First-principles data

Task: estimate the transition-state theory on r²SCAN+rVV10 result for the reaction O-H* + MoO2Cl2 → O-MoO2Cl* + HCl at a full inhibitor layer of pivalic acid (bound by tBuCOOH + OH* → C5H9O2* + H2O; 2.8 per nm²), less one molecule per cell, on amorphous SiO2 with 4.1 OH per nm² (1.45 nm² cell, gas at 10 Pa) (remark: not checked against measurements; one patch of a glass that a learned potential made; the slab has a lower form; with estimated vibrations).
Answer: Arrhenius activation energy of the reaction from the adsorbed state (400 °C) 0.69 eV, log10 of the prefactor of the reaction from the adsorbed state in s⁻¹ (400 °C) 13.2, log10 of the rate constant of the reaction from the adsorbed state in s⁻¹ (400 °C) 8.1, log10 of the reverse rate constant in s⁻¹ (400 °C) 10.9 and log10 of the reaction probability per collision (400 °C) -5.2